First-principles data

Q: What does HSE06 give for vanadium replacing Cr in CrCoCu2O4 in No. 12 (1/4 substitution)?
A: The substitution energy is -0.86 eV.